compound & space group & case & method & 50% quantile of the κ_L-weighted phonon frequency distribution [1/cm] & 90% quantile of the κ_L-weighted phonon frequency distribution [1/cm] \\
\hline
ordered Sc₂Se₂.₅S₀.₅ & C2/m & at 600 kelvin & r²SCAN & 48 & 122 \\
BiCa₂Ba₂PO & I4mm & at 300 kelvin & r²SCAN+rVV10 & 37 & 180 \\